Calculated properties

With GFN1-xTB (tight binding), we obtain for Si5GeN8 (Pm) a hole effective mass m_h* harmonically averaged over directions of 1.837 m_e.
Calculations on orthorhombic CsSnClI2 (#47) (-1.5% uniaxial deformation along [010]) with DFT-PBE yield a longest Cl bond length in the first coordination shell of 2.726 Å.